DFT results

Q: What does r²SCAN give for the Sr-Pd-Zn compound Sr$_{2}$Pd$_{3}$Zn$_{2}$ (C2/m)?
A: The mean Bader basin volume (Sr) is 20.1 Å³, the mean Bader basin volume (Pd) is 24.9 Å³ and the mean Bader basin volume (Zn) is 17.6 Å³.

Q: What does r²SCAN give for La6FeAu2 (P21/c)?
A: The net magnetic moment is 0.0 μB/atom.

Task: estimate the r²SCAN result for the V-Co-Ga compound V$_{2}$CoGa (Immm).
Answer: elastic constant (C11) 195 GPa, elastic constant (C12) 131 GPa, elastic constant (C13) 182 GPa, elastic constant (C22) 257 GPa, elastic constant (C23) 118 GPa and elastic constant (C33) 270 GPa

Q: What does r²SCAN give for NaAu(SO$_{4}$)$_{2}$ (P2$_{1}$/c)?
A: The elastic constant (C11) is 82.4 GPa, the elastic constant (C12) is 21.4 GPa, the elastic constant (C13) is 10.8 GPa, the elastic constant (C22) is 26.4 GPa, the elastic constant (C23) is 21.7 GPa and the elastic constant (C33) is 46.7 GPa.